{"formula": "a-In-W-O (In:W = 5:1) containing an H_i defect", "case": "165-atom sample no. 1, Fermi level at the conduction band minimum, against ½H2", "xc": "HSE06", "remark": "a learned potential made the glass; not checked against measurements", "formation energy at the most stable site in charge state +1 [eV]": -0.99, "formation energy E_f at the most favorable site for charge -1, with the -1 state restricted to the hydride [eV]": 0.39}
{"formula": "H_i in a-InGaSnZnO (In:Ga:Sn:Zn = 2:1:1:2)", "case": "mean over samples, Fermi level at the conduction band minimum, against ½H2", "xc": "HISS", "remark": "a learned potential made the glass; not checked against measurements", "formation energy at the most stable site in charge state +1 [eV]": -0.95, "formation energy E_f at the most favorable site for charge -1, with the -1 state restricted to the hydride [eV]": 0.51}
{"formula": "a-Sn-Zn-O (Sn:Zn = 1:1) containing an H_i defect", "case": "155-atom sample no. 1, Fermi level at the conduction band minimum, against ½H2", "xc": "HSE06", "remark": "a learned potential made the glass; not checked against measurements", "formation energy at the most stable site in charge state +1 [eV]": -1.37, "formation energy E_f at the most favorable site for charge -1, with the -1 state restricted to the hydride [eV]": 0.87}